formula & symmetry & theory & threshold energy for direct absorption of 10 per micrometer [eV] & α at 589 nm (direct transitions only) [per μm] & ideal PCE at 0.5 μm absorber thickness (direct transitions only) [%] \\
\hline
Ac4Al3VO12 & Im-3m & r²SCAN+U shifted to the HSE06 gap & 7.22 & 0.00 & 0.4 \\